DFT-r2SCAN run on InP (F-43m), ordered alloy with N substituting for 1 of 8 P atoms, cell formula In8P7N, SG F-43m, charge 0, shear plane (111), shear direction [11-2], other σij = 0 finished: relative volume change at 21% shear strain = -1.7 %, relative volume change at 24.5% shear strain = -2.4 %, relative volume change at 28% shear strain = -3.1 %, relative volume change at 31.5% shear strain = -4.0 %, relative volume change at 33.2% shear strain = -4.6 %, relative volume change at 35% shear strain = -5.5 %
DFT-r2SCAN run on amorphous In-Ga-Zn oxide (In:Ga:Zn = 2:1:1), Zn atom (neighbours O at 1.87, 1.87 and 1.99 Å; nearest metal Zn at 2.86 Å; 2.24 Å from the defect) at an O vacancy (charge +2; the missing O was bonded to 1 In, 2 Ga and 1 Zn; nearest metals In at 1.9 Å, Ga at 2.2 Å, Zn at 2.2 Å, Ga at 2.3 Å and Zn at 2.9 Å) (remark: such values missed their lab check; a learned potential made the glass) finished: ⁶⁷Zn quadrupolar coupling constant C_Q = 47.1 MHz, quadrupole asymmetry parameter η = 0.71
DFT-HSE06 run on V_Al near the SiO2/Al0.25Ga0.75N interface on the polar faces of Al0.25Ga0.75N, 5.8 Å into the Al0.25Ga0.75N from interface 1, the metal face, (0001), of Al0.25Ga0.75N against SiO2, site bonded to 4 N (remark: one site in one model; the defect moves or rebonds away from this site) finished: total spin magnetic moment (q = +4) = 1 μ_B, smallest N-N interatomic distance across the vacant site (charge state +4) = 1.26 Å, largest local magnetic moment by Hirshfeld analysis, on N, charge state +4 = 0.75 μ_B
DFT-r2SCAN run on C_O + H near the interface of amorphous HfO2 on amorphous InGaZn4O7, a-HfO2 side of interface 1, d = 0.2 Å (remark: one site in one model; includes a wider rearrangement of the stack; its depth differs with its charge; not checked against measurements) finished: energy gain on capture of a free H atom (positive if bound) without change of the charge state 0 = 2.02 eV
DFT-HSE06 run on ordered In0.25Al0.75P (P-43m), Sr at the In position (Sr_{In}), ordered phase of the alloy (remark: a further charge may be stable; not checked against measurements) finished: minimum stable charge q_min = -1 e
r²SCAN + harmonic transition-state theory run on NbSi2 (P6_222), migration of the B interstitial, transport along [001], the axis of lowest mobility (remark: not checked against measurements) finished: log10 diffusivity (m²/s, T = 100 °C) = -39.3, log10 diffusivity (m²/s, T = 400 °C) = -24.4, log10 diffusivity (m²/s, T = 800 °C) = -17.5, activation energy for diffusion from the Arrhenius slope at 400 °C = 2.48 eV, common logarithm of the diffusion frequency factor D₀ in m²/s at 400 °C = -5.8
r²SCAN ΔSCF on r²SCAN+rVV10 geometries run on bare 4H-polytype SiC(11-20), C atom (in C2H5Zn; bonded to 2 H, C and Zn, and to Si of the surface) of reacted ZnEt2 (split into C2H5Zn (on C and Si) and C2H5 (on Si)), coverage 0.93 × 10¹⁴ cm⁻² (remark: its lab check passed, but had no case like this; other products may be lower) finished: C 1s binding energy (referenced to the vacuum level of the adsorbate-free surface, calibrated to one measured line) = 289.98 eV, EB(C 1s) − EB(substrate C 1s) = 2.17 eV, initial-state component of the C 1s binding energy shift with respect to the substrate line = 1.56 eV, final-state relaxation term in BE(C 1s) − BE(substrate C 1s) = 0.61 eV
PBEsol ΔSCF on HSE06 geometries run on fully strained Si0.5Ge0.5 on Si(001), Si atom (bonded to 2 Si at 2.36 Å and 1 Ge at 2.47 Å; 2.1 Å from the defect's centre; 0.7 Å into the Si from the interface) at a Ge vacancy (charge -1; spin moment 1 μB; 0.7 Å into the Si0.5Ge0.5 from the interface) in a stack (remark: atoms' shifts narrowly missed their lab check; one small model of the interface; includes a wider rearrangement of the stack; atoms move off their sites; the frozen core made Si's shifts 12% too large in test molecules; includes this model's interface dipole) finished: Si 2p initial-state shift with respect to the average binding energy in the interior of the Si0.5Ge0.5 without the defect = -0.36 eV, screening contribution to the Si 2p core-level shift, referenced to the average inside the Si0.5Ge0.5 without the defect = -0.36 eV
DFT-r2SCAN run on amorphous InGaZnO4 generated with a cooling rate of 270 K/ps, O atom (bonded to 1 In, 2 Ga and 1 Zn; 3.60 Å from the defect) at interstitial H (charge +1; as a hydroxyl; nearest metals Ga at 2.4 Å, Zn at 2.5 Å, Ga at 3.2 Å, Ga at 3.3 Å and In at 3.4 Å) (remark: such values missed their lab check; a learned potential made the glass) finished: nuclear quadrupole coupling constant C_Q of ¹⁷O = 4.46 MHz, quadrupole asymmetry parameter η = 0.29
r²SCAN+rVV10 run on α-cristobalite SiO2(101) with 4.9 single silanols per nm², band of the C-H stretch of CH2 bonded to C and N (mixed with the antisymmetric C-H stretch of CH2 bonded to two C; the highest in wavenumber of 3 such; one mode per cell) at the reacting site after the step O-H* + SiMe3(NC4H8) → O-SiMe2(NC4H8)* + CH4, 1.6 nm² cell (remark: the product may have lower forms) finished: average length of the bonds undergoing the stretching vibration = 1.091 Å, Cartesian spring constant between the bonded atoms along the internuclear axis = 30.7 eV/Å², relative weight of the specified vibration in the band = 77 %
DFT-r2SCAN run on gallium zinc oxide (amorphous, 2 Ga per 1 Zn), Zn atom (bonded to 5 O; 2.07 Å from the defect) at an O vacancy with one H 3.6 Å away (charge -1; as H on metal; the missing O was bonded to 2 Ga and 1 Zn; the metals nearest to the vacant site are Ga at 1.5 Å, Ga at 1.6 Å, Zn at 2.1 Å, Ga at 3.2 Å and Ga at 3.2 Å) (remark: not checked against measurements; a learned potential made the glass; metals trap two of the electrons; includes a lasting rearrangement of the glass; without the cell's charged background, about 0.2 eV higher per unit of positive charge; with the core hole its sign may differ) finished: initial-state Zn 1s core-level binding energy shift relative to the Zn average in the defect-free film = -0.56 eV, initial-state Zn 1s core-level binding energy shift relative to the same atom in the defect-free structure = 0.11 eV
HSE06 on r²SCAN geometries run on Ti atom inserted into amorphous AlN, charge q = +3, EF − E_VBM = Eg/2, mean of the per-cell minimum-energy sites (remark: not checked against measurements; a learned potential made the glass; charge or spin leaves the guest in some cells) finished: dissolution energy with respect to a free Ti atom = -3.93 eV
r²SCAN+rVV10 run on a free-standing (110) film of 6 cation layers cut from rutile (P42/mnm) TiO2, 2×1 cell, bare, doped with 2 Sc for Ti and 1 O vacancy per 38 Å² cell, dopants in the outermost cation layer (remark: not checked against measurements) finished: solution energy (taking up bixbyite Sc2O3 and giving off rutile TiO2) = 0.755 eV per Sc, ΔE_vac(doped) − ΔE_vac(undoped) with ΔE_vac taken as dopant-side face minus far face = -0.67 eV
r²SCAN+rVV10 run on AlN(10-10), with one OH on each top Al and one H on each top N, band of the rock of CH3 bonded to Si (mixed with the antisymmetric Si-C stretch of CH3 bonded to Si; the lower in wavenumber of 2 such; 2 modes per cell) at the reacting site after the step O-H* + SiMe3(NMe2) → O-SiMe3* + HNMe2, 0.9 nm² cell (remark: the product may have lower forms) finished: relative weight of the specified vibration in the band = 62 %
RPBE//rev-vdW-DF2 run on SiHI2 adsorbed on Si/Ti-terminated Ti5Si3(0001) (remark: the same calculation in rev-vdW-DF2 missed its lab check; the program warned about an electronic state; some starts fell apart, so it may be short-lived) finished: formation energy (gas-phase references: HI, SiH4, H2) = -3.13 eV
DFT-PBEsol run on a single Sb adatom at a B step (with a triangular microfacet) of Rh(111) finished: energy change on moving from the terrace to the foot of the step = -0.781 eV
DFT-r2SCAN run on Zr solute at the Ru(0001)∥bcc-Ta(110) CSL interface, substitution at the most compressed Ru site, one solute atom every 0.76 nm², surface cells coinciding 6:5, rotation angle 19.5°, Ta strained 0.2%/-1.8% (remark: not checked against measurements; an idealized interface, with no sites tried inside the Ta) finished: E_seg relative to a substitutional site in bulk Ru (negative if bound) = -0.02 eV
DFT-r2SCAN run on amorphous 1:1:2 indium-gallium-zinc oxide, In atom (bonded to 4 O; 3.64 Å from the defect) at an O vacancy (charge 0; the missing O was bonded to 2 Ga and 1 Zn; nearest metals Zn at 1.5 Å, Ga at 1.8 Å, Ga at 2.1 Å, Zn at 3.1 Å and Zn at 3.3 Å) (remark: not checked against measurements; a learned potential made the glass; includes a lasting rearrangement of the glass; with the core hole its sign may differ) finished: initial-state In 1s core-level binding energy shift relative to the In average in the defect-free film = 0.31 eV, initial-state In 1s core-level binding energy shift relative to the same atom in the defect-free structure = -0.13 eV
r²SCAN+rVV10//rev-vdW-DF2 run on reaction ScCp2Cl* → ScCpCl* + (Cp)* on Al/Sc-terminated Al3Sc(111) precovered with 10.3 Sc per nm², 2.03 nm² surface supercell (remark: the same calculation in rev-vdW-DF2 missed its lab check on clean surfaces' barriers; may include the slab's own magnetism; the program warned about an electronic state; DFT didn't follow the whole path) finished: apparent activation energy relative to the gas-phase reactant = -2.92 eV
DFT (LDA) run on perovskite BaTiO3/BaSnO3 (110) superlattice, 2 and 2 cation planes in turn, stress-free, space group Pma2, pseudocubic axes a ≤ b (remark: not checked against measurements) finished: mean polar displacement Δ_Ti along a = 0.000 Å, polar displacement parallel to b averaged over titanium sites = 0.000 Å, average c-axis polar displacement of titanium atoms = 0.147 Å
ωB97M-V/SMD//B3LYP-D4 run on Si–O bond cleavage in Si(OH)3-OSi(OH)3 (a cluster model of SiO2) by HF in aqueous solution, 1 M etchant, 2 more waters treated explicitly, associative channel (remark: this method missed its lab check) finished: ΔEel(separated reactants → reactant complex) = -52.0 kJ mol⁻¹, electronic energy change from the isolated reactants to the first TS (silicon–fluorine bond formation and hydrogen transfer) = -10.6 kJ mol⁻¹, relative electronic energy of the first intermediate (adduct, separated reactants = 0) = -26.5 kJ mol⁻¹, electronic energy of TS2 (H transfer) relative to the separated reactants = -26.3 kJ mol⁻¹, relative electronic energy of the second intermediate (adduct, separated reactants set to zero) = -33.6 kJ mol⁻¹, ΔEel of the Si–O bond-breaking transition state TS3 vs. separated reactants = -31.5 kJ mol⁻¹
HSE06 on r²SCAN geometries run on gallium zinc oxide (amorphous, 5 Ga per 1 Zn), O atom (bonded to 3 Ga and 1 Zn; 2.94 Å from the defect) at interstitial H (charge +1; as a hydroxyl; nearest metals Ga at 2.4 Å, Zn at 2.5 Å, Zn at 2.5 Å, Ga at 2.6 Å and Ga at 2.8 Å) (remark: such values missed their lab check; a learned potential made the glass) finished: nuclear quadrupole coupling constant C_Q of ¹⁷O = -3.13 MHz
DFT-PBEsol run on α-BeO, migration of the Pd interstitial, path: the lowest for long-range travel within one plane, charge 0 (remark: not checked against measurements) finished: migration barrier = 0.62 eV, migration volume ΔVm = ∂Em/∂P = 1.7 Å^3, strain derivative of the migration barrier for biaxial strain in the (001) plane (tensile positive) = -19 meV/%, lower limit over orientations of the slope of hopping barrier versus tensile strain, uniaxial loading along [100] = -42 meV/%, upper limit over orientations of the slope of hopping barrier versus tensile strain, uniaxial loading along [100] = 46 meV/%
r²SCAN-D4//ωB97X-D3(BJ) run on pre-reactive complex for the protonolysis reaction Ta(CH3O)(CH3)3Cl + CH3OH → Ta(CH3O)2(CH3)3 + HCl in the gas phase, S = 0 (remark: not checked against measurements) finished: enthalpy relative to the separated reactants at 298 K = -26.2 kJ mol⁻¹
DFT-PBEsol run on TiO2 (I4_1/amd), anatase, uniaxial-stress tensile loading along [001] finished: true tensile stress at 15% strain = 14.2 GPa
DFT-r2SCAN run on wurtzite GaN (P63mc), Fe on Ga's site next to a vacancy of N, net spin 4 μB at charge +2 and 5 μB at charge +1 finished: ΔQ (+2/+1) = 4.19 amu^½ Å, maximum atomic displacement between charge states +2 and +1 = 0.29 Å
r²SCAN on PBEsol geometries run on Mo (Im-3m), random substitution of molybdenum by magnesium, c = 3.0/100 per lattice site finished: approximate percentage of the projected density of states at EF on Mo atoms = 100 %, approximate percentage of the projected density of states at EF on Mg atoms = 0.0 %
ωB97M-V/SMD//B3LYP-D4 run on first intermediate in the aqueous cleavage of the Ti-N bond of Ti(OOH)(OH)2-NHTi(OH)3 (a cluster model of titanium nitride in peroxide) by HO2⁻ (keeping its O-O bond), 3 further explicit waters, etchant at 1 mol/L, a path on which the metal first binds the new group; at this point: with the bond whole and a new group other than water on the metal finished: WBI(Ti–N_leaving) = 0.50
HSE06 on r²SCAN geometries run on indium zinc oxide (amorphous, 1 In per 1 Zn), O atom (bonded to 2 In and 2 Zn; 3.95 Å from the defect) at interstitial H (charge +1; as a hydroxyl; nearest metals In at 2.6 Å, In at 2.7 Å, In at 2.8 Å, Zn at 3.0 Å and In at 3.1 Å) (remark: such values missed their lab check; a learned potential made the glass) finished: nuclear quadrupole coupling constant C_Q of ¹⁷O = -2.20 MHz
DFT-r2SCAN run on zinc-blende GaAs (F-43m), N on As's site next to Te on As's site, charge +1, Cs symmetry, local vibrational mode: the highest of 3, mainly a stretch of Ga-N finished: mode kinetic energy fraction on the defect N = 0.94, squared amplitude of the normalized mass-weighted eigenvector on a Ga atom 2.03 Å from the defect N = 0.04, displacement angle θ relative to ⟨111⟩ (defect N) = 10 deg
DFT-r2SCAN run on indium gallium oxide (amorphous, 1 In per 2 Ga), O atom (bonded to 2 In and 1 Ga at 1.84 to 2.12 Å), defect-free quenched configuration #4 (remark: such values missed their lab check; a learned potential made the glass) finished: nuclear quadrupole coupling constant C_Q of ¹⁷O = 5.82 MHz, quadrupole asymmetry parameter η = 0.38
HISS run on Si on Hf's site near the interface of monoclinic HfO2(001) on amorphous SiO2, site 5.8 Å inside monoclinic HfO2, counted from interface 1, coordinated to 7 O (remark: one site in one model; the same calculation in HSE06 missed its lab check) finished: U_eff = E(q+1) + E(q−1) − 2E(q) at q = -1 = 0.21 eV